formula; symmetry; functional; average volume per atom [A^3/atom]
Ga8Se3S5; No. 8; r2SCAN+D3(BJ); 22.6
Zr2TaTe6; No. 12; HSE06+D3(BJ); 27.3
TaMoB; No. 63; r2SCAN+rVV10+SOC; 12.7
Rh2NiPtGe2; No. 115; optB86b-vdW; 15.4